Calculated properties

(110)-oriented half-Heusler LuPtBi surface, t_film = 7.1 Å by PBE -> density of states within about 0.2 eV of the Fermi level 0.309 states/eV per atom
(11-20)-oriented CoAuTl2Al2 surface [#166], t_film = 6.3 Å by PBEsol -> density of states within about 0.2 eV of the Fermi level 0.679 states/eV per atom
FeYAsS [P4/nmm] by PBE -> density of states within about 0.2 eV of the Fermi level 0.570 states/eV per atom, spin polarisation near the Fermi level -52.33 %, largest spin moment on one atom 1.869 μB
(010)-oriented W3GeSi5 surface [#8], t_film = 9.1 Å by PBE -> density of states within about 0.2 eV of the Fermi level 0.522 states/eV per atom
(100)-oriented Co2ZrSi2 surface [#139], t_film = 3.7 Å by revPBE -> density of states within about 0.2 eV of the Fermi level 0.951 states/eV per atom
TiReSi [#189] by PBE -> density of states within about 0.2 eV of the Fermi level 0.248 states/eV per atom
VSnS2Se2 [#6], ultrathin sheet, 1 monolayer by PBE+D3(BJ) -> density of states within about 0.2 eV of the Fermi level 0.468 states/eV per atom, spin polarisation near the Fermi level 54.86 %, largest spin moment on one atom 0.887 μB
Ta2NbGe6 [C222] by PBEsol -> density of states within about 0.2 eV of the Fermi level 0.388 states/eV per atom, shear modulus (Hill average) 118.5 GPa, Young's modulus (Hill average) 287.1 GPa